Computed values

[DD-PBE0 on HSE06 geometries] ordered Hf0.5Zr0.5O2 in No. 7, Al_{Hf}–Si_{Hf} pair, polar orthorhombic phase, Hf and Zr in alternate (001) planes, charge 0, spin 1/2, about C1 symmetry, nucleus: Zr with 7 O at 2.02 to 2.37 Å, 2.15 Å from the atom with the most spin (remark: a lower, rearranged state exists; the isotropic part lacks core polarization): anisotropic component (A∥ − A_iso)/2 of the ⁹¹Zr hyperfine tensor = -0.61 MHz
[HSE06] monoclinic ZrO2 in P21/c, C on O's site next to Ta on Zr's site, charge 0, spin 1/2, on the O site with 4 Zr at a mean 2.21 Å, about C1 symmetry, nucleus: Zr with 6 O at 2.04 to 2.29 Å and 1 C at 2.35 Å, 2.35 Å from the atom with the most spin (remark: hardly checked against measurements for such a metal; this charge is never the stable one; the isotropic part lacks core polarization): anisotropic component (A∥ − A_iso)/2 of the ⁹¹Zr hyperfine tensor = -14.5 MHz
[HSE06] zircon-type ZrSiO4, F_{O}–v_{O} pair, charge 0, spin 1/2, about Cs symmetry, nucleus: Zr with 7 O at 2.10 to 2.29 Å, 3.01 Å from the atom with the most spin (remark: hardly checked against measurements for such a metal; this charge is never the stable one; the orbital term is left out, and may be large; the isotropic part lacks core polarization): anisotropic component (A∥ − A_iso)/2 of the ⁹¹Zr hyperfine tensor = -3.61 MHz